According to rVV10, VS2 (P-3m1) (+3.6% biaxial strain in the (0001) plane) has a lowest q = 0 optical phonon frequency ν$_{opt}$ (minus sign if imaginary) of 114.1 cm^-1.
According to PET-OMat-S (machine-learned potential), ZrSnS2Se2 (C2) (+3% uniaxial strain along [010]) has a mean atomic volume of 33 Å^3/atom.
According to revPBE, W6PtCo (Pm-3) (on the lattice of W6PtAl) has a magnetic moment of 0.2 μB/atom.
According to GLLB-SC, HfTiSn2S8 (C2/m) has an electron effective mass of 0.27 mₑ.